DFT results

- a 6-atom Mn cluster on α-cristobalite SiO2(101) with 2.4 OSiMe3 and 2.4 OH per nm², lowest form found, unreacted with the surface: PBEsol (remark: the same calculation in r2SCAN+rVV10 missed its lab check; may include a change of the surface itself; an atom lies within the surface; rests on an intact structure that is metastable against reacting with the surface; its magnetic state differs between methods) energy released per atom on forming the adsorbed cluster from free gas-phase atoms (positive if exothermic) 1.98 eV, E_frag (4 + 2 atoms, fragments adsorbed) 4.53 eV, E_frag (3 + 3 atoms, fragments adsorbed) 4.55 eV